First-principles data

compound & system & method & remark & Ta_Cu–V_Cu pair migration barrier along [-101] [eV] & Ta_Cu–V_Cu pair migration barrier along [1-21] [eV] \\
\hline
Ta migration along the coincidence-lattice interface of Cu(111) with Si-terminated 3C-SiC(111) & 13:9 coincidence cell, rotation angle 13.9°, SiC strained by -1.4% and -1.4% & r2SCAN & this method missed its lab check; an idealized interface & 2.13 & 2.13 \\